First-principles data

r²SCAN predicts that Sn₂In₃AuCa₃ (space group P6̄2m) has a hyperbolic window width of 0.00 eV and an average imaginary part of the interband relative permittivity (800–2500 nm) of 30.
r²SCAN predicts that ZnCu₂Ba (space group R3m) has a hyperbolic window width of 0.00 eV and an average imaginary part of the interband relative permittivity (800–2500 nm) of 29.
r²SCAN predicts that GaPt₃Ca₂Ge₄ (space group P4̄m2) has a hyperbolic window width of 0.00 eV and an average imaginary part of the interband relative permittivity (800–2500 nm) of 31.
r²SCAN predicts that Sr4LaIn5 (space group P4/mmm) has a hyperbolic window width of 0.00 eV and an average imaginary part of the interband relative permittivity (800–2500 nm) of 24.
r²SCAN predicts that GaRhMg₃ (space group Cmcm) has a hyperbolic window width of 0.00 eV and an average imaginary part of the interband relative permittivity (800–2500 nm) of 34.
r²SCAN gives Nb₄Ta₅Hf (space group P4/mmm) a hyperbolic window width of 0.00 eV and an average imaginary part of the interband relative permittivity (800–2500 nm) of 35.
r²SCAN predicts that Co₄DyB (space group P6/mmm) has a hyperbolic window width of 0.00 eV and an average imaginary part of the interband relative permittivity (800–2500 nm) of 48.
r²SCAN predicts that MgInAl (space group C2/m) has a hyperbolic window width of 0.00 eV and an average imaginary part of the interband relative permittivity (800–2500 nm) of 67.